compound & symmetry & method & ΔE$_f$ [eV atom⁻¹] \\
\hline
IrCo$_3$Ru & R3m, rhombohedral & SevenNet-l3i5 (machine-learned potential) & 0.1 \\
RhNiCu$_2$Al$_4$ & Immm, orthorhombic & r²SCAN & -0.6 \\
LaAu$_4$Pb$_3$ & P4/mmm, tetragonal & PBEsol & -0.2 \\
Cu$_2$HfTe$_3$ & C2/m, monoclinic & SevenNet-0 (machine-learned potential) & -0.5 \\
Co$_2$CuAl & P4/mmm, tetragonal & PBEsol & -0.2 \\
Pd$_3$Ag$_2$Sb & Cmmm, orthorhombic & optB88-vdW & -0.2 \\
LiScSe$_2$ & P3m1, trigonal & PBEsol & -1.6 \\
Ba$_2$CaS$_3$ & P$\bar{3}$m1, trigonal & r²SCAN & -2.4 \\